{"compound": "Mg3Y3Au2Ga", "space_group": "P-62m", "system": "(10-10) surface, t_film = 6.6 Å", "method": "DFT-PBEsol", "surface energy [J/m2]": 1.34}